Q: What does B2GP-PLYP-D3(BJ)//ωB97X-D3(BJ) give for the gas-phase ion-pair formation e⁻ + Ge(SiMe3)Cl3 → GeCl3⁻ + SiMe3⁺ + e⁻ (remark: not checked against measurements)?
A: The thermochemical threshold energy at 0 K is 5.83 eV.

Q: What does r²SCAN-D4//ωB97X-D3(BJ) give for the O2CH⁻ + Sn(O2CH) fragmentation channel in DEA to gaseous Sn(O2CH)2 (remark: not checked against measurements)?
A: The thermochemical threshold energy at 0 K is 0.80 eV.

Q: What does ωB97M-V//ωB97X-D3(BJ) give for the gas-phase dissociative electron attachment e⁻ + AsH2Me → AsHMe⁻ + H (remark: not checked against measurements)?
A: The thermochemical threshold energy at 0 K is 2.18 eV.

Q: What does B2GP-PLYP-D3(BJ)//ωB97X-D3(BJ) give for the gas-phase dissociative electron attachment e⁻ + NbCl4(SMe) → NbCl4⁻ + SMe (remark: not checked against measurements)?
A: The thermochemical threshold energy at 0 K is -0.20 eV.

Task: estimate the ωB97M-V//ωB97X-D3(BJ) result for the EI fragmentation CdH + e⁻ → H⁺ + Cd + 2e⁻ in the gas phase (remark: not checked against measurements).
Answer: thermochemical threshold energy at 0 K 14.27 eV

Task: estimate the B2GP-PLYP-D3(BJ)//ωB97X-D3(BJ) result for the dissociative (e,2e) reaction of gas-phase NiClBr leading to neutral NiBr and the Cl⁺ ion (remark: not checked against measurements).
Answer: thermochemical threshold energy at 0 K 16.06 eV

Q: What does PBE0-D3(BJ)//ωB97X-D3(BJ) give for the gas-phase dissociative ionization e⁻ + Ta(NtBu)(NEt2) → Ta(NtBu) + NEt2⁺ (rearranged) + 2 e⁻ (remark: not checked against measurements)?
A: The thermochemical threshold energy at 0 K is 8.86 eV.

Task: estimate the B2GP-PLYP-D3(BJ)//ωB97X-D3(BJ) result for the gas-phase dissociative electron attachment e⁻ + C6F5 → C6F4⁻ (SMILES Fc1c#cc(F)c(F)c1F) + F (parent molecule: pentafluorophenyl radical) (remark: not checked against measurements).
Answer: thermochemical threshold energy at 0 K 1.60 eV

Q: What does r²SCAN-D4//ωB97X-D3(BJ) give for the gas-phase dissociative electron attachment e⁻ + ZnCl(NEt2) → ZnCl + NEt2⁻ (remark: not checked against measurements)?
A: The thermochemical threshold energy at 0 K is 2.19 eV.

Q: What does r²SCAN-D4//ωB97X-D3(BJ) give for the gas-phase dissociative electron attachment e⁻ + SnH3F → SnH3 + F⁻ (remark: not checked against measurements)?
A: The thermochemical threshold energy at 0 K is 1.68 eV.

Q: What does ωB97M-V//ωB97X-D3(BJ) give for the dissociative (e,2e) reaction of gas-phase C2HF3 leading to neutral C2F3 and the H⁺ ion (parent molecule: trifluoroethylene)?
A: The thermochemical threshold energy at 0 K is 18.50 eV.

Task: estimate the B2GP-PLYP-D3(BJ)//ωB97X-D3(BJ) result for the gas-phase dissociative ionization e⁻ + MoCl2(PMe3) → MoCl2 + PMe3⁺ + 2 e⁻ (remark: not checked against measurements).
Answer: thermochemical threshold energy at 0 K 9.61 eV

Task: estimate the B2GP-PLYP-D3(BJ)//ωB97X-D3(BJ) result for the gas-phase dissociative electron attachment e⁻ + Mg(allyl)2 → Mg(allyl)⁻ + allyl (remark: not checked against measurements).
Answer: thermochemical threshold energy at 0 K 1.20 eV

Q: What does r²SCAN-D4//ωB97X-D3(BJ) give for the gas-phase dissociative ionization e⁻ + RuCp(dmpd) → Ru(dmpd)⁺ + Cp + 2 e⁻ (dmpd: 2,4-dimethylpentadienyl) (remark: not checked against measurements)?
A: The thermochemical threshold energy at 0 K is 10.75 eV.

Q: What does CCSD(T)//ωB97X-D3(BJ) give for the gas-phase dissociative ionization e⁻ + ZrCl2(OH) → ZrCl(OH) + Cl⁺ + 2 e⁻ (remark: not checked against measurements; a ground state's spin is unsure)?
A: The thermochemical threshold energy at 0 K is 18.28 eV.

Task: estimate the r²SCAN-D4//ωB97X-D3(BJ) result for gas-phase dissociative electron capture by CF3CHFCF3 producing the rearrangement ion [CF3CHFCF2]⁻ and a free F atom (parent molecule: 1,1,1,2,3,3,3-heptafluoropropane) (remark: not checked against measurements).
Answer: thermochemical threshold energy at 0 K 2.39 eV

Task: estimate the ωB97M-V//ωB97X-D3(BJ) result for the reaction BrCN(g) + e⁻ → CN⁺(g) + Br(g) + 2e⁻ (parent molecule: cyanogen bromide).
Answer: thermochemical threshold energy at 0 K 17.79 eV

Q: What does r²SCAN-D4//ωB97X-D3(BJ) give for the gas-phase dissociative ionization e⁻ + SnMe3(OPh) → SnMe2(OPh)⁺ (rearranged) + CH3 + 2 e⁻ (remark: not checked against measurements)?
A: The thermochemical threshold energy at 0 K is 9.18 eV.

Task: estimate the PBE0-D3(BJ)//ωB97X-D3(BJ) result for the gas-phase dissociative electron attachment e⁻ + InMe(NH3) → InMe⁻ + NH3 (remark: not checked against measurements).
Answer: thermochemical threshold energy at 0 K 0.12 eV

Task: estimate the r²SCAN-D4//ωB97X-D3(BJ) result for the reaction TiF4(C2H4)(g) + e⁻ → TiF3(C2H4)⁻(g) + F(g) (remark: not checked against measurements).
Answer: thermochemical threshold energy at 0 K 3.52 eV

Task: estimate the r²SCAN-D4//ωB97X-D3(BJ) result for the gas-phase dissociative electron attachment e⁻ + Mg(thd)2 → Mg(thd)⁻ + thd (thd: 2,2,6,6-tetramethyl-3,5-heptanedionato) (remark: not checked against measurements).
Answer: thermochemical threshold energy at 0 K 4.86 eV

Q: What does PBE0-D3(BJ)//ωB97X-D3(BJ) give for the gas-phase dissociative ionization e⁻ + Ti(OH)4 → Ti(OH)3⁺ + OH + 2 e⁻ (remark: not checked against measurements)?
A: The thermochemical threshold energy at 0 K is 11.73 eV.

Q: What does B2GP-PLYP-D3(BJ)//ωB97X-D3(BJ) give for the gas-phase dissociative electron attachment e⁻ + BCl2(OPh) → BCl2⁻ + OPh (remark: not checked against measurements; spin-contaminated)?
A: The thermochemical threshold energy at 0 K is 3.86 eV.

Q: What does B2GP-PLYP-D3(BJ)//ωB97X-D3(BJ) give for the gas-phase dissociative ionization e⁻ + SiMe3(acac) → SiMe3 + acac⁺ (rearranged) + 2 e⁻ (acac: acetylacetonato) (remark: not checked against measurements)?
A: The thermochemical threshold energy at 0 K is 12.60 eV.